Computed values

RPBE on r2SCAN geometries gives Ru on Ti's site in amorphous Ti38B25N37 (mean over sites) (remark: not checked against measurements; a learned potential made the glass; the electronic state varies in some hops; sites were chosen for an easy hop of the host's atom) an activation barrier for a jump into an adjacent vacant Ti site of 1.93 eV.
PBEsol on r2SCAN geometries predicts that silver in place of an titanium atom in amorphous Ti42Si8N50 (mean over sites) (remark: not checked against measurements; a learned potential made the glass; sites were chosen for an easy hop of the host's atom) has an activation barrier for a jump into an adjacent vacant Ti site of 0.24 eV.
PBEsol on r2SCAN geometries gives silicon in place of an titanium atom in amorphous TiSi (mean over sites) (remark: not checked against measurements; a learned potential made the glass; sites were chosen for an easy hop of the host's atom) an activation barrier for a jump into an adjacent vacant Ti site of 0.50 eV.
r2SCAN meta-GGA predicts that iridium in place of an titanium atom in amorphous TiN (mean over sites) (remark: not checked against measurements; a learned potential made the glass; some hops don't start from their lowest state; sites were chosen for an easy hop of the host's atom) has an activation barrier for a jump into an adjacent vacant Ti site of 0.53 eV.
PBEsol on r2SCAN geometries gives tungsten in place of an titanium atom in amorphous Ti35Al15N50 (mean over sites) (remark: not checked against measurements; a learned potential made the glass; sites were chosen for an easy hop of the host's atom) an activation barrier for a jump into an adjacent vacant Ti site of 0.74 eV.
r2SCAN meta-GGA predicts that bismuth in place of an titanium atom in amorphous Ti42C17N41 (mean over sites) (remark: not checked against measurements; a learned potential made the glass; sites were chosen for an easy hop of the host's atom) has an activation barrier for a jump into an adjacent vacant Ti site of 0.74 eV.
PBEsol on r2SCAN geometries gives platinum in place of an titanium atom in amorphous Ti42C17N41 (mean over sites) (remark: not checked against measurements; a learned potential made the glass; some hops don't start from their lowest state; sites were chosen for an easy hop of the host's atom) an activation barrier for a jump into an adjacent vacant Ti site of 0.74 eV.
PBEsol on r2SCAN geometries predicts that sodium in place of an titanium atom in amorphous TiSi (mean over sites) (remark: not checked against measurements; a learned potential made the glass; only 2 sites gave a value; sites were chosen for an easy hop of the host's atom) has an activation barrier for a jump into an adjacent vacant Ti site of 0.41 eV.
RPBE on r2SCAN geometries gives sodium in place of an titanium atom in amorphous Ti42Si8N50 (mean over sites) (remark: not checked against measurements; a learned potential made the glass; other atoms move most in some hops; some hops don't start from their lowest state; sites were chosen for an easy hop of the host's atom) an activation barrier for a jump into an adjacent vacant Ti site of 0.22 eV.
r2SCAN meta-GGA predicts that tin in place of an titanium atom in amorphous TiSi (mean over sites) (remark: not checked against measurements; a learned potential made the glass; other atoms move most in some hops; some hops end in hardly any well; sites were chosen for an easy hop of the host's atom) has an activation barrier for a jump into an adjacent vacant Ti site of 0.31 eV.